First-principles data

We ran DFT (r2SCAN) on ordered Sb$_{0.5}$As$_{1.5}$Ga$_{0.5}$Al$_{0.5}$ (space group C222$_1$) and found that its D(E) averaged from about 0.4 eV below to about 0.4 eV above E$_F$ is 0.258 states/eV per atom. We ran DFT (PBEsol) on TaNb$_2$Si$_3$C$_6$ (space group P3m1) and found that its D(E) averaged from about 0.4 eV below to about 0.4 eV above E$_F$ is 0.321 states/eV per atom, its polycrystalline shear modulus in the Voigt-Reuss-Hill approximation is 80.44 GPa, its Hill-averaged Young's modulus is 213.5 GPa, its single-crystal elastic constant C11 is 361.4 GPa, its single-crystal elastic constant C12 is 111.8 GPa and its single-crystal elastic constant C13 is 123.9 GPa. We ran mBEEF on La$_2$Rh$_2$Au (space group P2/m) and found that its D(E) averaged from about 0.4 eV below to about 0.4 eV above E$_F$ is 0.579 states/eV per atom. When Sc$_4$TiVNi$_6$ (space group C2/m) is calculated with BEEF-vdW, the D(E) averaged from about 0.4 eV below to about 0.4 eV above E$_F$ is 0.993 states/eV per atom. We ran hybrid DFT (HSE06) on W$_3$VSi$_2$C$_6$ (space group P3m1) (at 2.5 GPa) and found that its D(E) averaged from about 0.4 eV below to about 0.4 eV above E$_F$ is 0.351 states/eV per atom. When ScAl$_2$ (space group P6$_3$/mmc) is calculated with BEEF-vdW, the D(E) averaged from about 0.4 eV below to about 0.4 eV above E$_F$ is 0.608 states/eV per atom. When TaV (space group P4/nmm) ((2,2) superlattice) is calculated with DFT (PBEsol), the D(E) averaged from about 0.4 eV below to about 0.4 eV above E$_F$ is 1.437 states/eV per atom, the ħω_p (directional average) is 7.307 eV, the unscreened plasma energy in the basal plane is 7.405 eV, the intraband plasma frequency ω$_p$ (E ∥ c) is 7.107 eV, the directionally averaged resistivity–mean free path product is 4.421 10⁻¹⁶ Ω m² and the in-plane ρλ product is 4.284 10⁻¹⁶ Ω m². When GeSn$_2$ (space group P3m1) (+1.5% uniaxial deformation along [0001]) is calculated with DFT (r2SCAN), the D(E) averaged from about 0.4 eV below to about 0.4 eV above E$_F$ is 0.119 states/eV per atom, the strain energy per atom is 1.801 meV atom⁻¹ and the stress along the uniaxial loading direction (positive for tension) is 1.287 GPa. We ran DFT (r2SCAN) on ordered SrAg$_4$Zn$_{0.5}$Hg$_{0.5}$ (space group P-6m2) and found that its D(E) averaged from about 0.4 eV below to about 0.4 eV above E$_F$ is 0.356 states/eV per atom. When Zr$_4$TiNbN$_6$ (space group P3m1) is calculated with LDA+SOC, the D(E) averaged from about 0.4 eV below to about 0.4 eV above E$_F$ is 0.365 states/eV per atom. We ran hybrid DFT (HSE06) on Sc$_2$NiIr (space group Cmmm) and found that its D(E) averaged from about 0.4 eV below to about 0.4 eV above E$_F$ is 0.389 states/eV per atom. We ran HSE12s+SOC on WSO$_2$ (space group Cmmm) and found that its D(E) averaged from about 0.4 eV below to about 0.4 eV above E$_F$ is 0.203 states/eV per atom.